Calculated properties

Formula; Space group; Functional; Result
InOI; Pmmn; r²SCAN; "highest hole effective mass in any crystal direction 42.53 m₀; VB1–VB2 splitting at the VBM 0.19 eV; closest approach in energy of the next band to the lowest conduction band in the vicinity of the CBM 2.10 eV; minimum energy spacing between the highest and second-highest valence bands near the band edge 0.00 eV; magnitude of the exchange splitting of the conduction band edge 0.00 eV; energy separation between the VBM and the opposite-spin valence band edge 0.00 eV"
NaHoS₂; R3̄m; r²SCAN+rVV10; "highest hole effective mass in any crystal direction 2.35 m₀; hole density-of-states effective mass 1.89 m₀; VB1–VB2 splitting at the VBM 0.00 eV; minimum energy spacing between the highest and second-highest valence bands near the band edge 0.00 eV"